Calculated properties

| compound | space group | method | result |
|---|---|---|---|
| YIn(BO3)2 | R-3 | r²SCAN+SOC | valence spin splitting 0.00 meV; valence spin splitting coefficient α 0.00 eV Å; conduction spin splitting 0.00 meV; conduction spin splitting coefficient α 0.00 eV Å |
| Mg8Au3Sn2 | Cmmm | r²SCAN | colour CIELAB (L*) 77; colour CIELAB (a*) 5; colour CIELAB (b*) -6; colour CIELAB (C*) 8 |
| pyrochlore Am2Hf2O7 | - | r²SCAN | electrons per atom (filled shells, Am 6d) 1.1; band centre from the valence band top (filled shells, Am 6d) -4.78 eV; electrons per atom (filled shells, Am 5f) 6.3; band centre from the valence band top (filled shells, Am 5f) -0.92 eV; electrons per atom (filled shells, Hf 5d) 1.7; band centre from the valence band top (filled shells, Hf 5d) -5.09 eV |
| Ce2YN3 | #71 | r²SCAN | formation energy -1.8 eV/atom |